Crystal; Space group; Theory; Computed band gap [eV]
NbZrO4F; P222_1; HSE06; 4.71